trigonal BaMg2Bi2 (10-11) deposited on tetragonal CuBSe2 (110) by r2SCAN+rVV10 with HSE06 band edges → barrier height for holes going from BaMg2Bi2 to CuBSe2 1.61 eV, barrier height for electrons going from CuBSe2 to BaMg2Bi2 -0.165 eV
tetragonal MgF2 (100) deposited on tetragonal GeO2 (110), lattice match 4 by r2SCAN+rVV10 with HSE06 band edges → barrier height for holes going from MgF2 to GeO2 -3.42 eV, barrier height for electrons going from GeO2 to MgF2 2.46 eV
trigonal MgCl2 (0001) deposited on hexagonal perovskite Ba5Ta4O15 (0001) by r2SCAN+rVV10 with HSE06 band edges → barrier height for holes going from MgCl2 to Ba5Ta4O15 -3.02 eV, barrier height for electrons going from Ba5Ta4O15 to MgCl2 -0.362 eV
rock-salt KF (100) deposited on orthorhombic CsO (011) by r2SCAN+rVV10 with HSE06 band edges → barrier height for holes going from KF to CsO -4.83 eV, barrier height for electrons going from CsO to KF 0.341 eV
Fm-3m BaO(100) on R-3m RbLaO2(10-14) by r2SCAN+rVV10 with HSE06 band edges → barrier height for holes going from BaO to RbLaO2 0.614 eV, barrier height for electrons going from RbLaO2 to BaO -0.905 eV
cubic RbBr (110) deposited on orthorhombic RbO (001) by r2SCAN+rVV10 with HSE06 band edges → barrier height for holes going from RbBr to RbO -4.27 eV, barrier height for electrons going from RbO to RbBr -2.40 eV
cubic BaS (100) deposited on hexagonal LaBr3 (11-20) by r2SCAN+rVV10 with HSE06 band edges → barrier height for holes going from BaS to LaBr3 2.54 eV, barrier height for electrons going from LaBr3 to BaS 1.20 eV
tetragonal GeO2 (100) deposited on hexagonal WSe2 (0001) by r2SCAN+rVV10 with HSE06 band edges → barrier height for holes going from GeO2 to WSe2 -3.98 eV, barrier height for electrons going from WSe2 to GeO2 -1.65 eV